Formula  Space group  Case  Method  Remark  Magnetic moment per atom [μB per atom]
SmMoO4  No. 141  -  PBEsol+SOC  -  0.98
Ca2NiO4  No. 227  -  HSE06  -  0.57
AgMn2AsTe4  No. 121  -  AM05  not the ground state  1.22
Zr3Fe  No. 123  -  r2SCAN  -  0.25
RhMn3Te8  No. 166  atomically thin sheet, 1 monolayer  r2SCAN  -  0.72
TaMnFeSn(110) surface  No. 216  12.9 Å thick  MS1  -  1.12
CaMnF6(100) surface  No. 12  7.8 Å thick  r2SCAN  -  0.38
Rb3CrH6(110) surface  No. 225  6.2 Å thick  r2SCAN  -  0.30